Simulation summary

r2SCAN gives Ag2CdSnS4 in Pmn21 a volume of 24.6 Å³/atom.
r2SCAN+rVV10 gives Rb$_2$BaH$_4$ in I-42d, tetragonal a volume of 20.9 Å³/atom.